[HSE] Mg5ZnTe6 (P-31m): computed direct band gap = 0.516 eV
[HSE06+D3] Al4Te3SeAt4 (P1), at 2 GPa: computed direct band gap = 1.857 eV
[HSE] strontium metatantalate (SrTa2O6) (C2/m), +3.6% shear strain between [100] and [010]: computed direct band gap = 5.809 eV, energy relative to the unstrained structure = 2.927 meV/atom, shear stress τ = 1.769 GPa; vs experiment: unstrained SrTa2O6 (orthorhombic, Pnma): band gap = 4.4 eV
[HSE] Rb2ZrCl2Br4 (C2/m), -2% uniaxial strain along [010]: computed direct band gap = 3.995 eV
[HSE12] delafossite AgAlO2 (R-3m), at 1.5 GPa: computed direct band gap = 4.571 eV
[LDA] CsYS2 (R-3m): computed direct band gap = 2.508 eV
[optB88-vdW] Ir4As4Se3S (R3): computed direct band gap = 1.943 eV
[vdW-DF-cx] Al3BP4 (R3m): computed direct band gap = 1.086 eV
[HSE] MgZn4Se3Te2 (Cm), -2% biaxial strain in the (001) plane: computed direct band gap = 2.205 eV
[TASK] Y2SiMoO8 (I-4), +2.4% biaxial strain in the (001) plane, other dimensions held: computed direct band gap = 2.828 eV
[WC] BeZnSeTe (R3m): computed direct band gap = 1.310 eV
[LDA] W2Mo2Se5Te3 (P3m1): computed direct band gap = 0.799 eV